At the RPBE level, monoclinic K₂Si₂O₅ (Cc, monoclinic) (remark: it relaxed far from the starting structure) shows a ΔHf of -2.37 eV atom⁻¹. Measurements on it find a formation enthalpy of -2508.7 kJ/mol, or -2.889 eV/atom (monoclinic, 298 K).

At the r²SCAN-L level, wurtzite ZnS shows a ΔHf of -0.93 eV atom⁻¹. Measurements on ZnS (phase not stated) find a formation enthalpy of -202.9 kJ/mol (298 K).

At the HSE06+D3 level, rock-salt LaN shows a ΔHf of -1.50 eV atom⁻¹. When it is measured, the formation enthalpy is -72 kcal/mol, or -1.56 eV/atom (298 K).

According to r²SCAN+D4, cubic CsPbCl₃ (Pm3̄m, cubic) has a ΔHf of -1.80 eV atom⁻¹.